Simulation summary

reaction Zn(NH2)(g) + e⁻ → Zn⁺(g) + NH2⁻(g) + e⁻
functional: PBE0-D3(BJ)//ωB97X-D3(BJ)
remark: not checked against measurements
thermochemical threshold Eth(0 K): 9.81 eV

scission of surface-bound CH3C(CH2)(CH3)N into surface-bound CH3C(CH3)N and CH2 on Mo(321)
functional: harmonic transition-state theory on optB88-vdW//rev-vdW-DF2
remark: the same calculation in rev-vdW-DF2 missed its lab check on barriers
base-10 logarithm of the forward reaction rate constant in s⁻¹ at 200 °C: 4.4
base-10 logarithm of the forward reaction rate constant in s⁻¹ at 300 °C: 6.0
base-10 logarithm of the forward reaction rate constant in s⁻¹ at 400 °C: 7.2
log10(k_rev/s⁻¹) at 300 °C, per site at unit coverages: 6.1